Simulation summary

crystal; system; functional; remark; energy of the separated products relative to the separated reactants [eV]
near-interface Si dangling bond with two Si and one Ge back-bonds at SiO2 on Si-strained Si0.5Ge0.5(001); 0.8 Å into the Si0.5Ge0.5 from interface 2, total charge 0, reaction: Si• + H2 → Si-H + H; LC-ωPBE; "one path at one site in one model; the same calculation in HSE06 missed its lab check"; 1.01